DFT results

## an O vacancy in amorphous InGaZnO4 of low density (5.24 g/cm³), mean over sites
HSE06 (relaxed in HSE06) results
remark: a learned potential made the glass; not checked against measurements
minimum one-hop energy barrier for vacancy migration, charge +2: 0.71 eV